Calculated properties

| Formula | Space group | System | measured | Theory | Result |
|---|---|---|---|---|---|
| Hf2S4Se2Sn | P-3m1, No. 164 | - | - | r2SCAN+D3(BJ) | V/N 23.6 Å3/atom |
| Sr2BiSbO6 | C2/m | - | - | LAK | direction-averaged hole mass mh (harmonic mean) 1.065 m0 |
| Mg8S5Se2Te | P3m1 | - | - | sX-LDA | theoretical smallest valence-to-conduction band gap at the same k-point 1.478 eV |
| SZn | P6_3mc, No. 186 | uniaxial strain ∥ [11-20]: +2.4%, transverse dimensions constant | unstrained SZn (zincblende, F-43m): band gap = 3.68 eV (300 K) | r2SCAN | theoretical band gap 2.58 eV |